Computed values

Crystal & Space group & System & Theory & Remark & Result \\
\hline
Si_2O≡Si dangling bond near the interface in Si(001)/SiO$_{2}$/HfO$_{2}$ & - & 0.6 Å into the Si from interface 1, the upper (001) face of Si against SiO2, total charge 0, reaction: Si-H + H′2 → Si-H′ + HH′ & r²SCAN+rVV10 & one path at one site in one model; the same calculation in HSE06 missed its lab check & initial-state energy relative to the isolated neutral passivated site and gas-phase H$_{2}$ 0.48 eV; energy of the final state with respect to the neutral passivated site alone and a free H$_{2}$ molecule 0.00 eV \\
surface reaction NH$_{3}$* + I* → NH$_{2}$* + HI* on the Si-terminated TaSi$_{2}$(10$\bar{1}$2) surface & - & - & harmonic transition-state theory on RPBE//rev-vdW-DF2 & the surface itself rearranges & log10 k$_{fwd}$ (s⁻¹ per site, unit coverages) at 200 °C -0.5; log10 k$_{fwd}$ (s⁻¹ per site, unit coverages) at 300 °C 1.8; log10 k$_{fwd}$ (s⁻¹ per site, unit coverages) at 400 °C 3.5 \\
NiCl⁻ + O dissociation channel of isolated NiOCl⁻ & - & - & ωB97M-V//ωB97X-D3(BJ) & not checked against measurements; unsure, as CCSD(T) disagrees; a ground state's spin is unsure & fragmentation energy at 0 K 5.22 eV \\
cubic diamond (C) & - & N–As defect pair (N$_{C}$–As$_{C}$), charge 0, atom: C with 3 C at 1.47 to 1.58 Å and 1 As at 2.26 Å, 2.2 Å from the defect & r²SCAN ΔSCF & such values missed their lab check & C 1s core-level shift relative to the perfect crystal -2.50 eV; C 1s initial-state CLS vs. defect-free bulk -1.86 eV; core-hole screening component of the carbon 1s XPS chemical shift vs. the defect-free crystal -0.64 eV \\
gas-phase reaction Al(N(CH3)2)2I → Al(N(CH3)2)I + N(CH3)2 & - & - & optB88-vdW//PBE0-D3(BJ) & not checked against measurements & enthalpy of reaction at 298 K 345.6 kJ mol⁻¹ \\
gas-phase DEA reaction SnCl$_{3}$(OCH$_{2}$CF$_{3}$) + e⁻ → SnCl$_{2}$(OCH$_{2}$CF$_{3}$) + Cl⁻ & - & - & PBE0-D3(BJ)//ωB97X-D3(BJ) & not checked against measurements & reaction threshold energy from thermochemistry at 0 K -0.07 eV \\
monoclinic Ga$_{2}$O$_{3}$ & - & P at the O position, P off-center from the threefold O site adjoining two tetrahedrally coordinated Ga, charge state -1, at 1×10²⁰ defects cm⁻³, excluding scattering by free carriers & HSE06 (partly with r²SCAN force constants) + T-matrix and Boltzmann transport & the same calculation in r2SCAN missed its lab check on dopants that give free carriers & avg. phonon-defect scattering rate (ΔM only, f = 1.5 THz) 0.017 ns⁻¹; avg. phonon-defect scattering rate (ΔM only, f = 2 THz) 0.065 ns⁻¹; avg. phonon-defect scattering rate (ΔM only, f = 3 THz) 0.29 ns⁻¹; avg. phonon-defect scattering rate (ΔM only, f = 4 THz) 1.1 ns⁻¹; avg. phonon-defect scattering rate (ΔM only, f = 6 THz) 17 ns⁻¹ \\
inward diffusion of O at the Rh(111) surface & - & 1.8 O atoms/nm², from its most stable site up to 2.15 Å deep to that 2.15 to 4.3 Å deep & r²SCAN+rVV10 + harmonic transition-state theory on rescaled rev-vdW-DF2 geometries and vibrations & the slab may have a lower magnetic state & log₁₀(k/s⁻¹) at 200 °C -12.5; log₁₀(k/s⁻¹) at 300 °C -8.0; log₁₀(k/s⁻¹) at 400 °C -4.8 \\
interstitial H in a stack of monoclinic HfO2(010) between Mo(110) electrodes with 5.6 more O per nm² & - & at a distance of 4.1 Å from the surface atomic plane of the electrode at interface 1, within monoclinic HfO$_{2}$, areal concentration 9.4×10¹³ cm⁻² & HSE06 & one site in one model; the defect moves or rebonds away from this site; only one void was searched; not checked against measurements & ΔE$_{f}$ at the gate-electrode Fermi level, H$_{2}$ molecules as reference 0.99 eV \\
decomposition of adsorbed SiI$_{3}$N(C(CH$_{3}$)(NCH$_{3}$))(CH$_{3}$) to adsorbed SiI$_{2}$N(C(CH$_{3}$)(NCH$_{3}$))(CH$_{3}$) and adsorbed I over Ni-terminated δ-Ni$_{2}$Si(100) (indexed with b < a < c) & - & - & r²SCAN+rVV10//rev-vdW-DF2 & the same calculation in rev-vdW-DF2 missed its lab check; a lower, chelated state may have been missed & reaction barrier measured from the adsorbed reactant 0.22 eV \\
Si-N bond breaking by H2O (H3PO4-assisted, aqueous, Si3N4 cluster model Si(NH2)3-NHSi(OH)3) & - & explicit solvation by 3 further H2O, 1 mol dm⁻³ etchant, by an associative mechanism & PBE0-D3(BJ)/SMD//B3LYP-D4 & this method missed its lab check; in ωB97M-V/SMD it lies below a neighboring minimum, so is no barrier from that side & G(TS2, 2 H transfers) − G(separated reactants) at 25 °C -41.1 kJ mol⁻¹; Gibbs energy of the seventh transition state relative to the separated reactants (H transfer, 25 °C) -80.1 kJ/mol \\
monoclinic HfO2 & P21/c & As on O's site, on the O site with 3 Hf neighbours at a mean 2.08 Å, net spin 0 μB at charge +5 and 1 μB at charge +4, in a metastable form at charge +4 & DD-r²SCAN & it has rearranged away from the named sites; one charge is never the lowest (negative U); such values missed their lab check & reorganization energy in charge state +5, from the optimized geometry of charge state +4 2.45 eV; Huang–Rhys S of the final charge state +5 after a vertical transition at the geometry of charge state +4 59; 1D effective phonon energy ħΩ, charge +5, +5/+4 CCD 39 meV; reorganization energy in charge state +4, from the optimized geometry of charge state +5 1.19 eV; Huang–Rhys S of the final charge state +4 after a vertical transition at the geometry of charge state +5 55; 1D effective phonon energy ħΩ, charge +4, +5/+4 CCD 18 meV \\
gas-phase DEA reaction TeO$_{2}$Br$_{2}$ + e⁻ → TeO$_{2}$Br + Br⁻ & - & - & PBE0-D3(BJ)//ωB97X-D3(BJ) & not checked against measurements & reaction threshold energy from thermochemistry at 0 K -1.57 eV \\
wurtzite Al$_{0.67}$Sc$_{0.33}$N doped with 16.7% B on the cation sites & - & (0001) film, in-plane biaxial strain -2%, a single quasi-random Al$_{24}$Sc$_{16}$B$_{8}$N$_{48}$ configuration & r2SCAN & not checked against measurements & ε$_{⊥}$^S (static, E ⊥ c) 11.04; ε$_{33}$^S (static) 15.66 \\
bare (110)-oriented molybdenum surface & - & surface Mo atom (bonded to 10 Mo, and to N of the adsorbate; level with the adsorbate-free surface's top heavy atom; one of 2 alike) beside reacted NF3 (split into N (on Mo) and 3 × F (on Mo)), areal coverage of 0.89 per square nanometer & RPBE ΔSCF on r²SCAN+rVV10 geometries & its lab check passed, but had no case like this; other products may be lower & Mo 3d5/2 binding energy (referenced to the Fermi level, calibrated to one measured line) 227.89 eV; Mo 3d5/2 CLS relative to the substrate component 0.00 eV \\
a-Si$_{3}$N$_{4}$ slab terminated by NH$_{2}$ (4.3 nm⁻²) and NH (4.3 nm⁻²) & - & reaction Mo(MeCp)(CO)2(NO) → Mo(MeCp)(CO)(NO)* + CO (Mo(MeCp)(CO)2(NO) = dicarbonyl(methylcyclopentadienyl)(nitrosyl)molybdenum) at a full inhibitor layer of acetic acid (bound by AcOH + NH2* → C2H3O2* + NH3; 4.3 per nm²), 1.16 nm² surface unit cell & r²SCAN+rVV10 & an unconfirmed saddle; one patch of a glass that a learned potential made; the slab has a lower form & d(Mo–N) of the reacting pair at the TS 2.41 Å; d(Mo–C) of the reacting pair at the TS 2.49 Å \\
amorphous Al2O3 & - & reaction Al-O + H2O → Al-OH + H-O of one molecule with one Al-O bond, at one 1.79 Å bond picked as typical, with the attacked Al bonded to 4 O, and the leaving O to 3 Al at angles of 125° and 134° to the bond & r²SCAN on r²SCAN+rVV10 geometries & the same calculation in r2SCAN+rVV10 missed its lab check on reaction energies; a learned potential made the glass; other bonds change too; the search is unsure in glasses with a metal; the attacked bond doesn't fully break & net reaction energy E$_{rxn}$ (reference: molecule in vacuum and empty glass matrix, negative values favorable) 0.68 eV \\
a-SiBCN (8 at.% H, Si$_{28}$B$_{24}$N$_{54}$C$_{8}$H$_{10}$ supercell) & - & one He atom, at one cell's bottleneck, in a ring of 3 Si, 4 B, 1 C and 6 N atoms, centred 1.46 Å from the nearest atom of the undisturbed glass, closest contact He to H 1.74 Å, at the transition state & r²SCAN+rVV10 & the glass is a bond-switching model & highest harmonic frequency of the guest (host atoms fixed) 590 1/cm; guest harm. vib. freq. (2nd highest, glass fixed) 260 1/cm \\
an adlayer of atomic F on Si-terminated C54-TiSi2(111) & - & 1.36 nm² cell & rev-vdW-DF2 & not checked against measurements; the surface itself rearranges; at best metastable in rev-vdW-DF2; lies above a mixture of thinner and denser layers in rev-vdW-DF2; may be far too high, as forms that rebuild the surface were set aside & mean energy of formation per adsorbate from F$_{2}$(g) at 13.2 per nm² -3.89 eV \\
aqueous cleavage of the Si-Si bond of SiF-Si at a corner of a ten-atom cage cut from silicon and capped with H, as on a (111) face (a cluster model of silicon) by water & - & associative pathway in pure water, 3 extra explicit H2O & ωB97M-V/SMD//B3LYP-D4 & this method missed its lab check; the change with temperature is unreliable; a lower path may exist & overall free-energy barrier ΔG‡ (80 °C, largest climb from the reactants or any earlier minimum) 110.4 kJ mol⁻¹; log10 of the Eyring rate constant per bond (s⁻¹) in pure water at 80 °C -3.5; overall free-energy barrier ΔG‡ (160 °C, largest climb from the reactants or any earlier minimum) 123.6 kJ mol⁻¹; log10 of the Eyring rate constant per bond (s⁻¹) in pure water at 160 °C -1.9 \\
interstitial C near the interface of SiO2 on 4H-SiC(11-20) & - & 0.8 Å into the amorphous SiO2 from interface 1, bonded to 1 C + 1 O at charge +2, bonded to 1 C + 1 O + 1 Si at charge 0 & HISS & one site in one model; the same calculation in HSE06 missed its lab check & thermodynamic charge-state transition energy (+2/0) measured from the valence band top of 4H-SiC 1.57 eV \\
amorphous In-Ga-Zn oxide (In:Ga:Zn = 5:1:3) & - & O atom (bonded to 2 In and 1 Zn; 3.07 Å from the defect) at an O vacancy (charge 0; the missing O was bonded to 1 Ga and 2 Zn; nearest metals Ga at 1.6 Å, Zn at 1.7 Å, Zn at 1.7 Å, Zn at 3.0 Å and Zn at 3.2 Å) & HSE06 on r²SCAN geometries & such values missed their lab check; a learned potential made the glass & C_Q (e²qQ/h) of ¹⁷O 5.94 MHz \\
Pt(CH$_{3}$)$_{2}$* → Pt(CH$_{3}$)* + CH$_{3}$* on Pt(111) & - & - & optB88-vdW//rev-vdW-DF2 & this method puts whole depositions too far uphill & reaction energy with each species adsorbed separately -0.01 eV \\
aqueous cleavage of the Si-O bond of Si(CH3)2(CH2OC(O)(C(CH3)(=CH2)))-OCH2CH3 by OH⁻ & - & 3 added explicit waters, c(etchant) = 1 mol/L, along the associative path & PBE0-D3(BJ)/SMD//B3LYP-D4 & this method missed its lab check & overall free-energy barrier ΔG‡ (25 °C, largest climb from the reactants or any earlier minimum) 65.1 kJ mol⁻¹; decadic logarithm of the Eyring–Polanyi rate per bond in s⁻¹ at 25 °C with etchant at 1 mol dm⁻³ 1.4 \\